Calculated properties

We ran transition-state theory on ωB97M-V//r2SCAN+rVV10 on tricarbonyl(2,3-dimethylbutadiene)ruthenium adsorbed on β-Si$_{3}$N$_{4}$(0001) surface terminated with 6.0 OH nm⁻² and 6.0 NH nm⁻² (1.50 nm² slab cell, gas phase at 10 Pa) (remark: not checked against measurements; the slab has a lower form) and found that its log10 of the equilibrium fractional coverage by the intact molecule, ignoring reactions (250 °C) is -8.4.
When methanethiol adsorbed on Mo(110) (clean surface) (1.12 nm² slab cell, gas phase at 10 Pa) is calculated with transition-state theory on optB88-vdW//r2SCAN+rVV10 (remark: not checked against measurements), the log10 of the equilibrium fractional coverage by the intact molecule, ignoring reactions (250 °C) is 0.0.
When MoO2Cl2 adsorbed on a full inhibitor layer of methanethiol (bound by MeSH + OH* → CH3S* + H2O; 4.5 per nm²) on a-Al$_{2}$O$_{3}$ (7.2 OH/nm²) (1.11 nm² slab cell, gas phase at 10 Pa) is calculated with transition-state theory on rev-vdW-DF2//r2SCAN+rVV10 (remark: not checked against measurements; one patch of a glass that a learned potential made; the slab has a lower form; with estimated vibrations), the log10 of the equilibrium fractional coverage by the intact molecule, ignoring reactions (400 °C) is -6.9.
We ran transition-state theory on rev-vdW-DF2//r2SCAN+rVV10 on MoO2Cl2 adsorbed on a full inhibitor layer of hexafluoroacetylacetone (enol) (bound by Hhfac → C5HO2F6* + ½ H2; 2.8 per nm²) on bare (100) face of TiN (1.78 nm² slab cell, gas phase at 10 Pa) (remark: not checked against measurements; its electronic state is in doubt; with estimated vibrations) and found that its log10 of the equilibrium fractional coverage by the intact molecule, ignoring reactions (400 °C) is -11.3.